| Compound | Symmetry | Method | Result |
|---|---|---|---|
| C18H12N2O2 | P-1 | r2SCAN+rVV10 | average atomic basin volume of carbon from Bader analysis 10.5 Å^3; average atomic basin volume of hydrogen from Bader analysis 6.2 Å^3; average atomic basin volume of oxygen from Bader analysis 12.9 Å^3; average atomic basin volume of nitrogen from Bader analysis 15.4 Å^3 |
| TiV$_{3}$Sb$_{2}$(PO$_{4}$)$_{6}$ | P1, triclinic | r2SCAN+U | average atomic basin volume of titanium from Bader analysis 8.1 Å^3; average atomic basin volume of vanadium from Bader analysis 8.0 Å^3; average atomic basin volume of antimony from Bader analysis 20.2 Å^3; average atomic basin volume of phosphorus from Bader analysis 2.9 Å^3; average atomic basin volume of oxygen from Bader analysis 15.8 Å^3 |
| TiTa$_{3}$(PO$_{4}$)$_{6}$ | P1, triclinic | r2SCAN+U | average atomic basin volume of titanium from Bader analysis 8.0 Å^3; average atomic basin volume of tantalum from Bader analysis 8.9 Å^3; average atomic basin volume of phosphorus from Bader analysis 2.8 Å^3; average atomic basin volume of oxygen from Bader analysis 16.4 Å^3 |
| Ca8Fe5W3O24 | P-1 | r2SCAN+U | average atomic basin volume of calcium from Bader analysis 11.4 Å^3; average atomic basin volume of iron from Bader analysis 7.8 Å^3; average atomic basin volume of tungsten from Bader analysis 8.4 Å^3; average atomic basin volume of oxygen from Bader analysis 12.8 Å^3 |
| La$_{3}$As$_{2}$S | Immm, orthorhombic | r2SCAN+rVV10 | average atomic basin volume of lanthanum from Bader analysis 22.9 Å^3; average atomic basin volume of arsenic from Bader analysis 34.7 Å^3; average atomic basin volume of sulfur from Bader analysis 30.2 Å^3 |
| Hf$_{5}$Te$_{4}$ | I4/m, tetragonal | r2SCAN | average atomic basin volume of hafnium from Bader analysis 17.4 Å^3; average atomic basin volume of tellurium from Bader analysis 32.7 Å^3 |
| BaSrMg2 | Fm-3m | r2SCAN | average atomic basin volume of barium from Bader analysis 35.6 Å^3; average atomic basin volume of strontium from Bader analysis 26.8 Å^3; average atomic basin volume of magnesium from Bader analysis 47.6 Å^3 |
| Na$_{2}$Pb$_{2}$Ge$_{2}$O$_{7}$ | P$\bar{3}$, trigonal | r2SCAN | average atomic basin volume of sodium from Bader analysis 8.7 Å^3; average atomic basin volume of lead from Bader analysis 24.8 Å^3; average atomic basin volume of germanium from Bader analysis 8.0 Å^3; average atomic basin volume of oxygen from Bader analysis 16.5 Å^3 |